| compound | space group | system | method | remark | conduction-band effective mass [m0] | lab value |
|---|---|---|---|---|---|---|
| MgCdZnTe3 | P3m1 | - | GGA-PBE | - | 0.10 | - |
| cubic ordered RbBr0.75Cl0.25 | Im-3m | - | r2SCAN+D4 | - | 0.34 | - |
| monoclinic CuP2 | P21/c | +1.6% uniaxial strain along [010] | LDA | - | 0.71 | - |
| hexagonal C2GaTa | P63mc | - | GGA-PBEsol | - | 0.57 | - |
| orthorhombic O2Si | Ima2 | - | GGA-PBEsol | - | 0.61 | O2Si (amorphous): electron mass = 0.5 m_e (film, tunnelling effective mass, thermally grown thin oxide, Fowler-Nordheim tunnelling) |
| monoclinic ordered Ge1.5Si1.5N4 | Pm | +2.25% biaxial strain in the (001) plane, other dimensions held | revPBE | - | 0.39 | - |
| orthorhombic O9Pb3Ti2Zr | Pmm2 | +3% biaxial strain in the (010) plane, other dimensions held | GLLB-SC | doubtful | 1.72 | - |
| CdZnTe2 | P-4m2 | -1.2% biaxial strain in the (110) plane | GGA-PBE | - | 0.08 | - |
| monoclinic La3O6Sc | Cm | - | GGA-PBE | - | 0.76 | - |
| SnO | Cmce | - | rVV10 | - | 0.30 | - |
| tetragonal AgB2NaS4 | I422 | - | GGA-PBEsol | - | 0.25 | - |
| cubic perovskite O3SnSr | - | - | MS2 | - | 0.21 | - |
| O2Ti(B) | C2/m | +1.6% biaxial strain in the (001) plane | GFN1-xTB (tight binding) | doubtful | 2.66 | unstrained TiO2 (anatase, I41/amd): electron mass = 1 m_e (single crystal) |
| cubic Mg3MnO4 | Pm-3m | +2% biaxial strain in the (001) plane, other dimensions held | GGA-PBEsol | - | 0.32 | - |
| rhombohedral ordered In1.5Al0.5O3 | R3 | - | GGA-PBE | - | 0.20 | - |
| orthorhombic BaO6SrTi2 | Amm2 | at 8 GPa | r²SCAN | - | 0.59 | - |
| monoclinic ordered Mg0.375Zn0.625O | Pm | +2% uniaxial strain along [001] | LDA | - | 0.24 | - |
| monoclinic GeN2OSi | Cm | -1.5% biaxial strain in the (100) plane | LDA | - | 0.42 | - |
| monoclinic Al5GaP6 | Cm | -2.4% uniaxial strain along [010] | GGA-PBEsol | - | 0.33 | - |
| In3ScO6 | R3 | - | GGA-PBE | - | 0.26 | - |
| orthorhombic HfO6Si2 | C222 | - | GGA-PBEsol | - | 0.57 | - |
| AlInGaN3 | I4mm | on the lattice of ScInGaN3 | GGA-PBE | doubtful | 0.29 | - |
| tetragonal KO8Rb2V | I-42m | - | GGA-PBEsol | - | 3.48 | - |
| AlTaO4 | P-4m2 | at 16 GPa | GGA-PBE | doubtful | 0.84 | - |
| BaCd2P2 | P-3m1 | +0.8% biaxial strain in the (0001) plane | GGA-PBE | doubtful | 0.14 | - |
| In2GeSnO7 | Cm | - | WC | - | 0.20 | - |
| orthorhombic ordered W0.75Mo0.25Se2 | Imm2 | +1% biaxial strain in the (001) plane, other dimensions held | PBE+D3(BJ) | doubtful | 0.52 | - |
| cubic O3W | - | +1% biaxial strain in the (001) plane, other dimensions held | r²SCAN | doubtful | 0.27 | unstrained O3W (P21/c): electron mass = 0.9 m_e (298 K, approximate value) |
| monoclinic MgO3Ti | Cm | - | GGA-PBEsol | - | 2.83 | - |
| trigonal CaMg2Sb2 | P-3m1 | +1.2% uniaxial strain along [1-100] | GGA-PBE | - | 0.30 | - |
| orthorhombic HfO8Ti2Zr | Pmmm | +1% biaxial strain in the (001) plane | r²SCAN | doubtful | 1.07 | - |
| trigonal LiOSY | P3m1 | - | GGA-PBE | - | 0.82 | - |